Simulation summary

Ba1 Ga4 Pd1 Pt2 (space group R-3m, No. 166)
functional: r2SCAN
D(EF): 0.27 per eV per atom

Ga1 Hf1 In1 Sc1 (space group P4mm, No. 99)
functional: r2SCAN
D(EF): 0.68 per eV per atom

Al2 Ba1 Ga1 Pd2 (space group Cmcm, No. 63)
functional: r2SCAN
D(EF): 0.43 per eV per atom

NbPdGa2 (space group P4/mmm)
functional: r2SCAN
D(EF): 0.41 per eV per atom